Simulation summary

[LAK on r2SCAN geometries] low-density amorphous InGaZnO₄ (5.53 g/cm³), O atom (bonded to 2 In and 1 Ga at 1.81 to 2.11 Å), no defects, quench #3 (remark: such values missed their lab check; a learned potential made the glass): quadrupole coupling C_Q of ¹⁷O = 3.28 MHz